First-principles data

1. PtGe2O6 in P42/mnm, temperature: 300: r2SCAN meta-GGA lattice thermal conductivity along c at 300 K by the Boltzmann equation in r2SCAN 44.16 W/(m K), ratio of the lattice thermal conductivity to the linear expansion at 300 K in r2SCAN 8.08 MW/m
2. bismuth pyrotitanate in P41, (100) surface plane: r2SCAN meta-GGA surface energy 0.67 J/m2
3. HgZnTe2 in P-4m2: Boltzmann equation in r2SCAN share of the lattice thermal conductivity that is tunnelling between modes at 300 K by the Boltzmann equation in r2SCAN 3.80 %, ratio of the best direction's lattice thermal conductivity to the worst's at 300 K by the Boltzmann equation in r2SCAN 1.54, lattice thermal conductivity in its worst direction at 300 K by the Boltzmann equation in r2SCAN 1.20 W/(m K), mean width of the phonons, as a share of their frequency, at 300 K by the Boltzmann equation in r2SCAN 3.67 %, mean lattice thermal conductivity at 300 K by the Boltzmann equation in r2SCAN 1.63 W/(m K)
4. LaYNi4As4 in P4/mmm: r2SCAN meta-GGA volume 16.7 Å³/atom
5. K3TeSeSCl in Pm: r2SCAN+rVV10 formation energy -1.30 eV/atom
6. Sc2GeO5 in C2/c, (20-1) surface plane: r2SCAN meta-GGA surface energy 1.12 J/m2
7. ScMo2O6 in P21: r2SCAN+U density 5.28 g/cm³, energy above competing phases 33 meV/atom
8. PbLuMn2Te8 in P4mm: r2SCAN+rVV10 largest atomic moment 4.17 μB, magnetisation 0.00 T, size of the spin polarisation at Fermi level 0.00 %, lead of parallel spins over the best other order -389 meV per magnetic atom
9. Co4PtGa5 in P4/mmm: r2SCAN meta-GGA calculated band gap 0.00 eV
10. NiFeO3 in R-3: r2SCAN meta-GGA density 5.72 g/cm³, cohesive energy 4.91 eV/atom, states at Fermi level 0.29 per eV per atom
11. Cs2Cd3Te4 in Pnma: r2SCAN+rVV10 shear modulus 9 GPa, Young's modulus 23 GPa
12. SrThAsP in R3m, (10-14) surface plane: r2SCAN+rVV10 surface energy 0.79 J/m2
13. NaCd9In4 in I4/mcm: r2SCAN meta-GGA volume 25.3 Å³/atom
14. vanadium tetraphosphide in C2/c: time-dependent r2SCAN main peak of electron energy loss by TDDFT 20.6 eV
15. lutetium tungstate in C2/c: r2SCANh calculated band gap 5.04 eV
16. kesterite Ag2CdSnSe4: HSE06 hybrid DFT calculated band gap 0.88 eV
17. LiCdGa3As4 in P-43m: r2SCAN+rVV10 magnetic moment 0.00 μB/atom
18. tantalum carbide in P63/mmc: r2SCAN meta-GGA magnetic moment 0.00 μB/atom
19. HfTiN2 in R-3m, spin-orbit: if heavy: Eliashberg theory (on r2SCAN's linear response, with PBEsol's spin-orbit correction) coherence length without defects in r2SCAN, with any correction for spin-orbit coupling 50 nm, spread of the superconducting gap over the Fermi surface in r2SCAN, with any correction for spin-orbit coupling 48 %, product of λ and the phonons' mean square energy in r2SCAN, with any correction for spin-orbit coupling 1081 meV²
20. VRe4N3 in P-6m2: r2SCAN meta-GGA shear modulus 235 GPa, Young's modulus 591 GPa
21. ordered Mg0.75Zn0.25O in Pm-3m: HSE06 hybrid DFT calculated least direct gap 5.29 eV
22. LaBi3Ge3Se3S9 in R3c: r2SCAN meta-GGA volume 24.8 Å³/atom
23. Au2Zn3 in P-3m1, (01-11) surface plane: r2SCAN+rVV10 surface energy 0.94 J/m2
24. Zn2InPS2 in P3m1: HSE06 hybrid DFT calculated band gap 1.73 eV